Simulation summary

Q: What does HSE06 on r²SCAN geometries give for a Zn atom (neighbours O at 1.92, 1.99 and 2.00 Å; H at 1.75 Å; nearest metal Zn at 3.02 Å; 1.75 Å from the defect) at an O vacancy holding two H (charge 0; as two H on metals; the missing O was bonded to 1 In and 3 Zn; nearest metals Zn at 1.9 Å, Zn at 2.0 Å, In at 2.1 Å, Zn at 2.7 Å and Zn at 2.9 Å) in a-In-Zn-O (cation ratio In:Zn = 1:2) (remark: such values missed their lab check; a learned potential made the glass)?
A: The quadrupole coupling C_Q of ⁶⁷Zn is 18.9 MHz and the field-gradient asymmetry η is 0.60.

Q: What does r²SCAN with semicore states give for a Zn atom (bonded to 4 O at 1.96 to 2.16 Å) in a-In-Zn-O (cation ratio In:Zn = 1:5) (no defects, quench #6) (remark: such values missed their lab check; a learned potential made the glass)?
A: The quadrupole coupling C_Q of ⁶⁷Zn is -25.1 MHz.

Q: What does r²SCAN give for a Zn atom (bonded to 4 O; 3.85 Å from the defect) at interstitial H (charge -1; as a hydroxyl; nearest metals Zn at 2.4 Å, Ga at 2.4 Å, Zn at 2.4 Å, Zn at 2.6 Å and Ga at 3.2 Å) in a-Ga-Zn-O (cation ratio Ga:Zn = 1:1) (remark: such values missed their lab check; a learned potential made the glass; metals trap two of the electrons; includes a lasting rearrangement of the glass; the sign means little, as η is near 1)?
A: The quadrupole coupling C_Q of ⁶⁷Zn is -20.6 MHz and the field-gradient asymmetry η is 0.96.

Q: What does LAK on r²SCAN geometries give for a Zn atom (bonded to 4 O; 3.78 Å from the defect) at an O vacancy (charge 0; the missing O was bonded to 4 Zn; nearest metals Zn at 1.7 Å, Zn at 1.8 Å, Zn at 2.0 Å, Zn at 3.1 Å and Zn at 3.3 Å) in amorphous Ga-Zn oxide (Ga:Zn = 1:2) (remark: such values missed their lab check; a learned potential made the glass)?
A: The quadrupole coupling C_Q of ⁶⁷Zn is 20.1 MHz.

Q: What does r²SCAN give for a Zn atom (bonded to 4 O; 3.87 Å from the defect) at an O vacancy (charge 0; the missing O was bonded to 1 In, 1 Ga and 2 Zn; nearest metals Zn at 1.6 Å, Zn at 1.6 Å, In at 2.0 Å, Ga at 2.3 Å and Zn at 3.3 Å) in amorphous In-Ga-Zn oxide (In:Ga:Zn = 2:1:3) (remark: such values missed their lab check; a learned potential made the glass)?
A: The quadrupole coupling C_Q of ⁶⁷Zn is -28.8 MHz and the field-gradient asymmetry η is 0.56.

Task: estimate the r²SCAN result for a Zn atom (bonded to 3 O; to 4 O without the defect; 1.59 Å from the defect) at an O vacancy (charge 0; the missing O was bonded to 2 Ga and 1 Zn; nearest metals Zn at 1.6 Å, Ga at 1.7 Å, Ga at 1.7 Å, Ga at 3.2 Å and Ga at 3.7 Å) in a-Ga-Zn-O (cation ratio Ga:Zn = 5:1) (remark: such values missed their lab check; a learned potential made the glass).
Answer: quadrupole coupling C_Q of ⁶⁷Zn 22.5 MHz and field-gradient asymmetry η 0.58

Task: estimate the LAK on r²SCAN geometries result for a Zn atom (bonded to 4 O at 1.93 to 2.04 Å) in a-Ga-Zn-O (cation ratio Ga:Zn = 1:5) (no defects, quench #6) (remark: such values missed their lab check; a learned potential made the glass).
Answer: quadrupole coupling C_Q of ⁶⁷Zn 20.9 MHz

Q: What does r²SCAN give for a Zn atom (bonded to 4 O; 2.09 Å from the defect) at an O vacancy with one H 3.5 Å away (charge -1; as H on metal; the missing O was bonded to 2 Ga and 1 Zn; the metals nearest to the vacant site are Ga at 1.3 Å, Ga at 1.8 Å, Zn at 2.1 Å, Ga at 3.2 Å and Ga at 3.5 Å) in a-Ga-Zn-O (cation ratio Ga:Zn = 2:1) (remark: such values missed their lab check; a learned potential made the glass; metals trap two of the electrons)?
A: The quadrupole coupling C_Q of ⁶⁷Zn is -17.9 MHz and the field-gradient asymmetry η is 0.56.

Task: estimate the LAK on r²SCAN geometries result for a Zn atom (bonded to 4 O and 1 H; to 4 O without the defect; 1.89 Å from the defect) at an O vacancy holding two H (charge 0; as two H on metals; the missing O was bonded to 4 Zn; nearest metals Zn at 1.7 Å, Zn at 2.0 Å, Zn at 2.5 Å, Zn at 3.1 Å and Zn at 3.4 Å) in amorphous In-Zn oxide (In:Zn = 1:3) (remark: such values missed their lab check; a learned potential made the glass; includes a lasting rearrangement of the glass).
Answer: quadrupole coupling C_Q of ⁶⁷Zn 9.3 MHz

Task: estimate the LAK on r²SCAN geometries result for a Zn atom (bonded to 4 O; 3.19 Å from the defect) at interstitial H (charge +1; as a hydroxyl; nearest metals Ga at 2.4 Å, Ga at 2.5 Å, Zn at 2.6 Å, Zn at 2.7 Å and Ga at 2.9 Å) in amorphous 1:3:6 indium-gallium-zinc oxide (remark: such values missed their lab check; a learned potential made the glass).
Answer: quadrupole coupling C_Q of ⁶⁷Zn 18.9 MHz

Task: estimate the LAK on r²SCAN geometries result for a Zn atom (bonded to 4 O; 3.78 Å from the defect) at an O vacancy holding one H (charge -1; as H on metal; the missing O was bonded to 2 In and 2 Zn; nearest metals Zn at 1.7 Å, Zn at 2.0 Å, In at 2.3 Å, In at 2.4 Å and Ga at 3.5 Å) in amorphous In-Ga-Zn oxide (In:Ga:Zn = 5:1:3) (remark: such values missed their lab check; a learned potential made the glass; it may ionize in a larger cell; metals trap two of the electrons, and in HSE06 such forms are almost never as stable as charge +1).
Answer: quadrupole coupling C_Q of ⁶⁷Zn -34.7 MHz

Q: What does LAK on r²SCAN geometries give for a Zn atom (bonded to 5 O; 2.90 Å from the defect) at interstitial H (charge +1; as a hydroxyl; nearest metals Zn at 2.6 Å, In at 2.6 Å, In at 2.7 Å, Zn at 2.9 Å and Ga at 3.2 Å) in melt-quenched amorphous InGaZnO₄ (quench rate 270 K/ps) (remark: such values missed their lab check; a learned potential made the glass; includes a lasting rearrangement of the glass)?
A: The quadrupole coupling C_Q of ⁶⁷Zn is 11.5 MHz.